Simulation summary

formula; symmetry; functional; result
Cr₂SiO₆; Pnnm; r²SCAN+U; "mean Bader charge on chromium atoms 2.07 e; mean Bader charge on silicon atoms 3.33 e; mean Bader charge on oxygen atoms -1.25 e"
Ca2SnTe3; P-3m1; r2SCAN meta-GGA; electronic band gap at the r2SCAN level without SOC 1.55 eV
SrCaSn2; Pmc21; r2SCAN meta-GGA; "wavelength of the reflectance dip 460 nm; reflectance at the dip 42 %"
NdPd₂Si; Pnma; r2SCAN meta-GGA; "spectral reflectance R(λ) at 450 nm 44 %; spectral reflectance R(λ) at 550 nm 54 %; spectral reflectance R(λ) at 633 nm 54 %; spectral reflectance R(λ) at 650 nm 55 %"
HfSe2S; P21/m; r²SCAN+rVV10; "mean Hf Bader volume 12.4 Å3; mean Se Bader volume 27.0 Å3; mean S Bader volume 22.8 Å3"
La₂CoNi₃Ge₄; P4̄m2; r2SCAN meta-GGA; "5d-projected local density of states at the Fermi level per eV per lanthanum atom 0.66; 4f-projected local density of states at the Fermi level per eV per lanthanum atom 0.081; 3d-projected local density of states at the Fermi level per eV per cobalt atom 0.77; 3d-projected local density of states at the Fermi level per eV per nickel atom 0.51; 4s-projected local density of states at the Fermi level per eV per germanium atom 0.037; 4p-projected local density of states at the Fermi level per eV per germanium atom 0.34"
MgRh4CuGa2; P4/mmm; r2SCAN meta-GGA; maximum ρλ over the transport axes 12.6 ×10⁻¹⁶ Ω m²
Cs2RbTiF6; P-1; r²SCAN+U; "density-of-states mass of conduction electrons 11 mₑ; CB effective density of states at 300 K 9.5e+20 cm^-3; energy of the next same-spin conduction band above the lowest conduction band 0.00 eV; spin splitting between the conduction band edges 0.64 eV; valence-band density-of-states effective mass 17 mₑ; effective DOS Nv (T = 300 K) 1.8e+21 cm^-3"
Cs₂HgBr; Cmcm; r²SCAN+rVV10; "number of electrons in occupied 5p states per Cs atom 6.0; normalized first moment of the occupied Cs 5p projected density of states about EF -10.75 eV; number of electrons in occupied 5d states per Hg atom 10; normalized first moment of the occupied Hg 5d projected density of states about EF -7.79 eV; number of electrons in occupied 4p states per Br atom 5.8; normalized first moment of the occupied Br 4p projected density of states about EF -4.74 eV"
RaSeF; C2/m; r²SCAN+rVV10; "dNN(Se–Se) 2.38 Å; distance between the nearest radium and fluorine atoms 2.74 Å"
BaSrMgF₆; P3̄1c; r2SCAN meta-GGA; "conduction-band effective mass parallel to the ab plane 0.57 mₑ; conduction-band effective mass along c 0.53 mₑ"
Pd₈Sn₂Sb; C2/m; r2SCAN meta-GGA; "distance between the nearest palladium and tin atoms 2.63 Å; distance between the nearest palladium and antimony atoms 2.65 Å"
C₂₂H₁₆O₂; P1; r²SCAN+rVV10; ΔEf -0.07 eV atom⁻¹
W₂Ga₂Al₇; C2/m; r2SCAN meta-GGA; "5d-projected local density of states at the Fermi level per eV per tungsten atom 0.59; 4s-projected local density of states at the Fermi level per eV per gallium atom 0.024; 4p-projected local density of states at the Fermi level per eV per gallium atom 0.22; 3p-projected local density of states at the Fermi level per eV per aluminum atom 0.13"
CaCo₄O₈; C2/m; r²SCAN+U; "stiffness matrix element C44 114 GPa; stiffness matrix element C55 119 GPa; stiffness matrix element C66 101 GPa; stiffness matrix element C15 16.0 GPa; stiffness matrix element C25 18.8 GPa; stiffness matrix element C35 -15.7 GPa"
La5Si2Sb2; Cmce; r²SCAN+rVV10; "electric field gradient Vzz at Si 3.23 ×10²¹ V/m²; EFG asymmetry (Si) 0.08; electric field gradient Vzz at Sb 4.60 ×10²¹ V/m²; EFG asymmetry (Sb) 0.33; absolute value of eQV_zz/h at the antimony nucleus 60.4 MHz; highest pure quadrupole resonance frequency of antimony 17.7 MHz"
RhPdZnIn; Pmmm; r2SCAN meta-GGA; "unscreened free-carrier plasma energy ħω_p 4.92 eV; unscreened plasma energy (minimum over polarisation directions) 4.38 eV; lowest volume plasmon energy Ep 11.56 eV; Q_LSP (−ε′/ε″) at 633 nm 0.22; solar absorptance of an opaque sample 41 %; T_lum (film thickness 10 nm) 30 %"
Y3BiTe2; Immm; r²SCAN+rVV10; "mean Bader charge on yttrium atoms 1.66 e; mean Bader charge on bismuth atoms -1.81 e; mean Bader charge on tellurium atoms -1.58 e"
PbEu(OH)₂Br₂; Cm; r2SCAN meta-GGA; V/N 19.2 Å³/atom
BaCuN; P42/mmc; r2SCAN meta-GGA; "color coordinate L* 61; a* (CIELAB colour) -1; b* 5; chroma in the CIE L*a*b* colour space 5"
Ca₂RhPt₃Al₄; P4̄m2; r2SCAN meta-GGA; "density of states at the Fermi level with spin-orbit coupling 0.35 per eV per atom; cohesive energy Ec including the spin-orbit interaction 4.99 eV atom⁻¹"
Ca₂NpIr₃; R3̄m; r2SCAN meta-GGA; "interband imaginary permittivity ε″ at 0.5 eV 28; interband imaginary permittivity ε″ at 0.75 eV 31; interband imaginary permittivity ε″ at 1 eV 34; interband imaginary permittivity ε″ at 1.25 eV 28; interband imaginary permittivity ε″ at 1.5 eV 26; interband imaginary permittivity ε″ at 2 eV 21"
Mn3CrSe6; R-3; HSE06 hybrid DFT; calculated VBM–CBM gap 0.00 eV
SrCaNi; P2₁/m; r²SCAN+rVV10; "number of electrons in occupied 3d states per Ni atom 9.1; normalized first moment of the occupied Ni 3d projected density of states about EF -1.74 eV"